DFT results

We ran PET-OMat-S (machine-learned potential) on Au2Ag in Immm and found that its min. optical phonon freq. at Γ (imag. as negative) is 62.29 cm⁻¹. When a two-dimensional crystal of SnTiSe4 (strained +0.75% along both in-plane axes) is calculated with PBE, the ⟨dNN⟩ is 2.620 Å, the thickness d from the bottommost to the topmost atom is 3.139 Å, the minimum first-shell distance around Sn is 2.730 Å and the longest Sn bond length in the first coordination shell is 2.785 Å. We ran SCAN on MoReS2Te2 in P3m1 (+1.6% isotropic strain within the (0001) plane) and found that its DOS near EF (about ±0.2 eV) is 0.434 states/eV per atom. When Pt in Fm-3m is calculated with WC+SOC, the DOS near EF (about ±0.2 eV) is 1.590 states/eV per atom and the average vF is 4.038 10⁵ m/s.